First-principles data

r²SCAN run on PtSnSb (P2/m), (101) face finished: r2SCAN activation energy for dissociation of adsorbed H₂O = 0.75 eV, DFT-r2SCAN reaction barrier for H₂O dissociation starting from the free molecule and clean surface = 0.34 eV, E_ads(dissociated H₂O, adjacent fragments, r2SCAN) = -0.59 eV, r2SCAN energy change on adsorption of H₂O without dissociation = -0.40 eV, r2SCAN saddle-point energy for H₂O dissociation = 0.34 eV